Computed values

[r2SCAN] Ru2LaGe2 in I4/mmm, (101) surface, terminated by Ge over Ru: work function = 4.53 eV